DFT results

| formula | theory | remark | result |
|---|---|---|---|
| intergranular diffusion of Ta along the Σ9 (114)[1-10] symmetric tilt boundary in bcc Mo | RPBE | the same calculation in r2SCAN missed its lab check; may depend on the cell's width | Q = E_f + Em along [1-10] (E_f = 0 if no defect must form) 3.18 eV; activation energy in the easiest direction minus the bulk value -0.83 eV; lowest grain-boundary diffusion activation energy relative to bulk, including the segregation energy -1.22 eV |
| Hf transport along the Σ11 (113)/[1-10] symmetric tilt grain boundary in face-centred cubic Rh | DFT (r2SCAN) | this method missed its lab check | Q = E_f + Em along [1-10] (E_f = 0 if no defect must form) 2.43 eV; Q = E_f + Em along [33-2] (E_f = 0 if no defect must form) 3.25 eV; activation energy in the easiest direction minus the bulk value -1.11 eV; lowest grain-boundary diffusion activation energy relative to bulk, including the segregation energy -1.33 eV |
| Al diffusion along the Σ11 (113)[1-10] symmetric tilt grain boundary in fcc Ir | DFT (r2SCAN) | this method missed its lab check | Q = E_f + Em along [1-10] (E_f = 0 if no defect must form) 2.64 eV; Q = E_f + Em along [33-2] (E_f = 0 if no defect must form) 3.81 eV; activation energy in the easiest direction minus the bulk value -1.47 eV; lowest grain-boundary diffusion activation energy relative to bulk, including the segregation energy -1.68 eV |
| diffusion of Si along the (10-13)[1-210] symmetric tilt GB in hcp Ru | DFT (PBEsol) | the same calculation in r2SCAN missed its lab check | Q = E_f + Em along [1-210] (E_f = 0 if no defect must form) 3.31 eV; Q = E_f + Em along [30-3-2] (E_f = 0 if no defect must form) 4.81 eV; activation energy in the easiest direction minus the bulk value -1.31 eV; lowest grain-boundary diffusion activation energy relative to bulk, including the segregation energy -2.04 eV |